Simulation summary

Sn2Al2Au6Ba [No. 2]; r²SCAN; electronic density of states at the Fermi level N(E_F) 0.33 per eV per atom
IrFeCa [No. 74]; r²SCAN; electronic density of states at the Fermi level N(E_F) 0.67 per eV per atom
CuCaSr [No. 12]; r²SCAN; electronic density of states at the Fermi level N(E_F) 0.73 per eV per atom
Ga4Rh2RuY [No. 166]; r²SCAN; electronic density of states at the Fermi level N(E_F) 0.32 per eV per atom